Computed values

perovskite NiCaH<sub>3</sub>, r2SCAN structure
functional: PBEsol + Boltzmann transport with a constant relaxation time
remark: the same calculation in r2SCAN missed its lab check on Hall coefficients for a constant mean free path
weak-field ordinary Hall coefficient at 295 K: 1.57 ×10⁻¹⁰ m³/C

Pd<sub>5</sub>MgP (P4/mmm), r2SCAN structure
functional: LAK + Boltzmann transport with a constant mean free path
remark: the same calculation in r2SCAN missed its lab check; the mean Hall coefficient's sign depends on the scattering that is assumed
ordinary R<sub>H</sub> at 295 K (H ∥ a, low-field limit, negative if electron-like): 5.09 ×10⁻¹⁰ m³/C
ordinary Hall coefficient R<sub>0</sub> in the low-field limit (T = 295 K, H ∥ c, negative for electrons): 0.009 ×10⁻¹⁰ m³/C
low-field ordinary Hall constant at 295 K, averaged over field directions (positive if hole-like): 3.40 ×10⁻¹⁰ m³/C

Pd<sub>3</sub>Li<sub>2</sub>B (P4<sub>3</sub>32), r2SCAN structure
functional: r2SCAN + spin-orbit coupling + Boltzmann transport with a constant mean free path
remark: the same calculation in r2SCAN missed its lab check
weak-field ordinary Hall coefficient at 295 K: -6.43 ×10⁻¹⁰ m³/C

Na<sub>3</sub>B<sub>20</sub> (Cmmm), r2SCAN structure, axes c < a < b
functional: PBEsol + Boltzmann transport with a constant relaxation time
remark: the same calculation in r2SCAN missed its lab check on Hall coefficients for a constant mean free path; a component's sign depends on the scattering that is assumed; so anisotropic that a polycrystal's value can lie far from the mean
ordinary R<sub>H</sub> at 295 K (H ∥ a, low-field limit, negative if electron-like): 23.1 ×10⁻¹⁰ m³/C
ordinary low-field Hall coefficient R<sub>H</sub> for B ∥ b at 295 K (negative for electrons): 5.20 ×10⁻¹⁰ m³/C
ordinary Hall coefficient R<sub>0</sub> in the low-field limit (T = 295 K, H ∥ c, negative for electrons): 12.2 ×10⁻¹⁰ m³/C
low-field ordinary Hall constant at 295 K, averaged over field directions (positive if hole-like): 13.5 ×10⁻¹⁰ m³/C

HfNi<sub>2</sub>Sb (P6<sub>3</sub>/mmc), r2SCAN structure
functional: LAK + Boltzmann transport with a constant mean free path
remark: the same calculation in r2SCAN missed its lab check; so anisotropic that a polycrystal's value can lie far from the mean
ordinary R<sub>H</sub> at 295 K (H ∥ a, low-field limit, negative if electron-like): 2.91 ×10⁻¹⁰ m³/C
ordinary Hall coefficient R<sub>0</sub> in the low-field limit (T = 295 K, H ∥ c, negative for electrons): 5.00 ×10⁻¹⁰ m³/C
low-field ordinary Hall constant at 295 K, averaged over field directions (positive if hole-like): 3.61 ×10⁻¹⁰ m³/C

Cs (P6<sub>3</sub>/mmc), r2SCAN structure
functional: PBEsol + Boltzmann transport with a constant mean free path
remark: the same calculation in r2SCAN missed its lab check
ordinary R<sub>H</sub> at 295 K (H ∥ a, low-field limit, negative if electron-like): -6.34 ×10⁻¹⁰ m³/C
ordinary Hall coefficient R<sub>0</sub> in the low-field limit (T = 295 K, H ∥ c, negative for electrons): -4.21 ×10⁻¹⁰ m³/C
low-field ordinary Hall constant at 295 K, averaged over field directions (positive if hole-like): -5.63 ×10⁻¹⁰ m³/C

Pd5Bi2 (C2/m), r2SCAN structure, axes b < c < a
functional: LAK + Boltzmann transport with a constant mean free path
remark: the same calculation in r2SCAN missed its lab check
low-field ordinary Hall constant at 295 K, averaged over field directions (positive if hole-like): 0.002 ×10⁻¹⁰ m³/C

ReY<sub>2</sub>C<sub>2</sub> (Pnma), r2SCAN structure, axes b < a < c
functional: r2SCAN + spin-orbit coupling + Boltzmann transport with a constant mean free path
remark: the same calculation in r2SCAN missed its lab check; the mean Hall coefficient's sign depends on the scattering that is assumed
ordinary R<sub>H</sub> at 295 K (H ∥ a, low-field limit, negative if electron-like): -4.79 ×10⁻¹⁰ m³/C
ordinary low-field Hall coefficient R<sub>H</sub> for B ∥ b at 295 K (negative for electrons): 15.7 ×10⁻¹⁰ m³/C
ordinary Hall coefficient R<sub>0</sub> in the low-field limit (T = 295 K, H ∥ c, negative for electrons): -8.43 ×10⁻¹⁰ m³/C
low-field ordinary Hall constant at 295 K, averaged over field directions (positive if hole-like): 0.814 ×10⁻¹⁰ m³/C

InNi<sub>2</sub>La<sub>2</sub> (Pbam), r2SCAN structure, axes c < a < b
functional: LAK + Boltzmann transport with a constant mean free path
remark: the same calculation in r2SCAN missed its lab check; so anisotropic that a polycrystal's value can lie far from the mean
ordinary R<sub>H</sub> at 295 K (H ∥ a, low-field limit, negative if electron-like): 1.12 ×10⁻¹⁰ m³/C
ordinary low-field Hall coefficient R<sub>H</sub> for B ∥ b at 295 K (negative for electrons): -1.19 ×10⁻¹⁰ m³/C
ordinary Hall coefficient R<sub>0</sub> in the low-field limit (T = 295 K, H ∥ c, negative for electrons): -10.5 ×10⁻¹⁰ m³/C
low-field ordinary Hall constant at 295 K, averaged over field directions (positive if hole-like): -3.53 ×10⁻¹⁰ m³/C

RuB2-type OsB<sub>2</sub>, r2SCAN structure, axes a < c < b
functional: PBEsol + Boltzmann transport with a constant relaxation time
remark: the same calculation in r2SCAN missed its lab check on Hall coefficients for a constant mean free path; the mean Hall coefficient's sign depends on the scattering that is assumed
ordinary R<sub>H</sub> at 295 K (H ∥ a, low-field limit, negative if electron-like): 0.680 ×10⁻¹⁰ m³/C
ordinary low-field Hall coefficient R<sub>H</sub> for B ∥ b at 295 K (negative for electrons): 0.154 ×10⁻¹⁰ m³/C
ordinary Hall coefficient R<sub>0</sub> in the low-field limit (T = 295 K, H ∥ c, negative for electrons): 3.59 ×10⁻¹⁰ m³/C
low-field ordinary Hall constant at 295 K, averaged over field directions (positive if hole-like): 1.47 ×10⁻¹⁰ m³/C

AuAgCs<sub>2</sub>Cl<sub>6</sub> (Fm-3m), r2SCAN structure
functional: LAK + Boltzmann transport with a constant mean free path
remark: the same calculation in r2SCAN missed its lab check; without dispersion, so weakly bound layers or chains may lie too far apart; the mean Hall coefficient's sign depends on the scattering that is assumed
weak-field ordinary Hall coefficient at 295 K: -5.28 ×10⁻¹⁰ m³/C

CoTe2 (P-3m1), r2SCAN structure
functional: LAK + Boltzmann transport with a constant relaxation time
remark: the same calculation in r2SCAN missed its lab check on Hall coefficients for a constant mean free path; without dispersion, so weakly bound layers or chains may lie too far apart; so anisotropic that a polycrystal's value can lie far from the mean
ordinary R<sub>H</sub> at 295 K (H ∥ a, low-field limit, negative if electron-like): 2.65 ×10⁻¹⁰ m³/C
ordinary Hall coefficient R<sub>0</sub> in the low-field limit (T = 295 K, H ∥ c, negative for electrons): 3.32 ×10⁻¹⁰ m³/C
low-field ordinary Hall constant at 295 K, averaged over field directions (positive if hole-like): 2.87 ×10⁻¹⁰ m³/C

ilmenite-type BiAgO<sub>3</sub>, r2SCAN structure
functional: PBEsol + Boltzmann transport with a constant mean free path
remark: the same calculation in r2SCAN missed its lab check
ordinary R<sub>H</sub> at 295 K (H ∥ a, low-field limit, negative if electron-like): 3.90 ×10⁻¹⁰ m³/C
ordinary Hall coefficient R<sub>0</sub> in the low-field limit (T = 295 K, H ∥ c, negative for electrons): -60.2 ×10⁻¹⁰ m³/C
low-field ordinary Hall constant at 295 K, averaged over field directions (positive if hole-like): -17.5 ×10⁻¹⁰ m³/C

Ir<sub>2</sub>BaSi<sub>2</sub> (P2<sub>1</sub>/c), r2SCAN structure, axes b < c < a
functional: r2SCAN + spin-orbit coupling + Boltzmann transport with a constant mean free path
remark: the same calculation in r2SCAN missed its lab check; so anisotropic that a polycrystal's value can lie far from the mean
low-field ordinary Hall constant at 295 K, averaged over field directions (positive if hole-like): 4.14 ×10⁻¹⁰ m³/C

Cd<sub>2</sub>PdSr (Cmcm), r2SCAN structure, axes a < c < b
functional: HSE06 + Boltzmann transport with a constant mean free path
remark: the same calculation in r2SCAN missed its lab check; the mean Hall coefficient's sign depends on the scattering that is assumed; so anisotropic that a polycrystal's value can lie far from the mean
ordinary R<sub>H</sub> at 295 K (H ∥ a, low-field limit, negative if electron-like): -1.41 ×10⁻¹⁰ m³/C
ordinary low-field Hall coefficient R<sub>H</sub> for B ∥ b at 295 K (negative for electrons): -1.04 ×10⁻¹⁰ m³/C
ordinary Hall coefficient R<sub>0</sub> in the low-field limit (T = 295 K, H ∥ c, negative for electrons): 1.58 ×10⁻¹⁰ m³/C
low-field ordinary Hall constant at 295 K, averaged over field directions (positive if hole-like): -0.291 ×10⁻¹⁰ m³/C

Lu<sub>5</sub>Si<sub>3</sub>C (P6<sub>3</sub>/mcm), r2SCAN structure
functional: r2SCAN + Boltzmann transport with a constant relaxation time
remark: this method missed its lab check on Hall coefficients for a constant mean free path; a component's sign depends on the scattering that is assumed; so anisotropic that a polycrystal's value can lie far from the mean
ordinary R<sub>H</sub> at 295 K (H ∥ a, low-field limit, negative if electron-like): 11.1 ×10⁻¹⁰ m³/C
ordinary Hall coefficient R<sub>0</sub> in the low-field limit (T = 295 K, H ∥ c, negative for electrons): 4.00 ×10⁻¹⁰ m³/C
low-field ordinary Hall constant at 295 K, averaged over field directions (positive if hole-like): 8.72 ×10⁻¹⁰ m³/C

Pt<sub>2</sub>MgCa<sub>2</sub> (Immm), r2SCAN structure, axes a < b < c
functional: r2SCAN + Boltzmann transport with a constant mean free path
remark: this method missed its lab check; a component's sign depends on the scattering that is assumed; the bands' parts of the mean Hall coefficient nearly cancel, so unequal scattering could change even its sign
ordinary R<sub>H</sub> at 295 K (H ∥ a, low-field limit, negative if electron-like): 0.187 ×10⁻¹⁰ m³/C
ordinary low-field Hall coefficient R<sub>H</sub> for B ∥ b at 295 K (negative for electrons): -1.32 ×10⁻¹⁰ m³/C
ordinary Hall coefficient R<sub>0</sub> in the low-field limit (T = 295 K, H ∥ c, negative for electrons): -0.535 ×10⁻¹⁰ m³/C
low-field ordinary Hall constant at 295 K, averaged over field directions (positive if hole-like): -0.556 ×10⁻¹⁰ m³/C

orthorhombic Mo<sub>2</sub>C, r2SCAN structure, axes a < c < b
functional: r2SCAN + Boltzmann transport with a constant relaxation time
remark: this method missed its lab check on Hall coefficients for a constant mean free path
ordinary R<sub>H</sub> at 295 K (H ∥ a, low-field limit, negative if electron-like): -3.54 ×10⁻¹⁰ m³/C
ordinary low-field Hall coefficient R<sub>H</sub> for B ∥ b at 295 K (negative for electrons): 0.021 ×10⁻¹⁰ m³/C
ordinary Hall coefficient R<sub>0</sub> in the low-field limit (T = 295 K, H ∥ c, negative for electrons): -2.65 ×10⁻¹⁰ m³/C
low-field ordinary Hall constant at 295 K, averaged over field directions (positive if hole-like): -2.06 ×10⁻¹⁰ m³/C

Ag<sub>2</sub>BaGe<sub>2</sub> (I4/mmm), r2SCAN structure
functional: PBEsol + Boltzmann transport with a constant relaxation time
remark: the same calculation in r2SCAN missed its lab check on Hall coefficients for a constant mean free path
ordinary R<sub>H</sub> at 295 K (H ∥ a, low-field limit, negative if electron-like): 0.885 ×10⁻¹⁰ m³/C
ordinary Hall coefficient R<sub>0</sub> in the low-field limit (T = 295 K, H ∥ c, negative for electrons): -0.388 ×10⁻¹⁰ m³/C
low-field ordinary Hall constant at 295 K, averaged over field directions (positive if hole-like): 0.460 ×10⁻¹⁰ m³/C

Heusler InAg<sub>2</sub>Li, r2SCAN structure
functional: LAK + Boltzmann transport with a constant mean free path
remark: the same calculation in r2SCAN missed its lab check
weak-field ordinary Hall coefficient at 295 K: 0.660 ×10⁻¹⁰ m³/C

Lu3TlC (Pm-3m), r2SCAN structure
functional: LAK + Boltzmann transport with a constant mean free path
remark: the same calculation in r2SCAN missed its lab check; its Fermi surface is small, so slight doping could change this greatly
weak-field ordinary Hall coefficient at 295 K: -151 ×10⁻¹⁰ m³/C

L12 PbPd<sub>3</sub>, r2SCAN structure
functional: PBEsol + Boltzmann transport with a constant mean free path
remark: the same calculation in r2SCAN missed its lab check
weak-field ordinary Hall coefficient at 295 K: 60.1 ×10⁻¹⁰ m³/C

BaAs3 (C2/m), r2SCAN structure, axes c < b < a
functional: r2SCAN + spin-orbit coupling + Boltzmann transport with a constant mean free path
remark: the same calculation in r2SCAN missed its lab check; without dispersion, so weakly bound layers or chains may lie too far apart; its Fermi surface is small, so slight doping could change this greatly; it has a gap, or nearly one, in some functional, so may be no metal; so anisotropic that a polycrystal's value can lie far from the mean
low-field ordinary Hall constant at 295 K, averaged over field directions (positive if hole-like): -298 ×10⁻¹⁰ m³/C

HfSb (Cmcm), r2SCAN structure, axes a < b < c
functional: PBEsol + Boltzmann transport with a constant mean free path
remark: the same calculation in r2SCAN missed its lab check; the mean Hall coefficient's sign depends on the scattering that is assumed
ordinary R<sub>H</sub> at 295 K (H ∥ a, low-field limit, negative if electron-like): 0.963 ×10⁻¹⁰ m³/C
ordinary low-field Hall coefficient R<sub>H</sub> for B ∥ b at 295 K (negative for electrons): 6.88 ×10⁻¹⁰ m³/C
ordinary Hall coefficient R<sub>0</sub> in the low-field limit (T = 295 K, H ∥ c, negative for electrons): 2.25 ×10⁻¹⁰ m³/C
low-field ordinary Hall constant at 295 K, averaged over field directions (positive if hole-like): 3.37 ×10⁻¹⁰ m³/C